Computed values

| Crystal | Functional | Remark | ΔE_elec of reaction [eV] | ΔG at 200 °C with each gas at 1 bar [eV] | ΔG at 300 °C with each gas at 1 bar [eV] | ΔG at 400 °C with each gas at 1 bar [eV] |
|---|---|---|---|---|---|---|
| reaction IrCp(CO)2(g) + 9/4 H2(g) → Ir(s) + 3/4 CpH(g) + 2 CO(g) + 5/4 CH4(g) | rev-vdW-DF2 | this method missed its lab check, putting depositions too far uphill | -0.33 | -0.79 | -0.94 | -1.07 |